Calculated properties

Calculations on a sheet of Sn2SSe3 [P-1] (2 layers) with rev-vdW-DF2 yield a theoretical smallest direct gap of 0.588 eV.
Calculations on a (100) slab of Li₂CN₂ (lithium cyanamide) [I4/mmm, no. 139] (thickness t = 3.7 Å) with PBE0@PBE yield a theoretical smallest direct gap of 5.184 eV.
Calculations on Cl₆CsSnY (112̄0) [P312, no. 149] (thickness t = 7.2 Å) with HSE12s yield a theoretical smallest direct gap of 4.934 eV.
With HSE06 hybrid DFT, we obtain for As₂In₅N₂Sb (010) [Cm, no. 8] (thickness t = 6.0 Å) a theoretical smallest direct gap of 1.287 eV.